Computed values

Task: estimate the non-SCC DFTB (tight binding) result for w-BN (P63mc).
Answer: effective mass of electrons 0.73 m₀

Q: What does r²SCAN give for PbSnBr$_{4}$ (P2/m)?
A: The effective mass of electrons is 0.42 m₀.